MnFe$_{3}$Ni$_{12}$ (No. 123) (with the lattice vectors of MnPd$_{3}$Ni$_{12}$) was studied in r2SCAN+rVV10, where its density of states within about 0.4 eV of the Fermi level equals 0.556 states/eV per atom, its spin polarisation near the Fermi level equals -46.89 % and its largest spin moment on one atom equals 3.754 μB.